- ordered Hf<sub>0.5</sub>Zr<sub>0.5</sub>O<sub>2</sub> (space group P2<sub>1</sub>), Cd-for-Zr substitution (Cd<sub>Zr</sub>), an ordered alloy: HSE06 (remark: this charge state isn't settled) d<sub>NN</sub>(Cd–O) at q = -2 2.15 Å, off-center displacement of Cd (charge state -2) 0.08 Å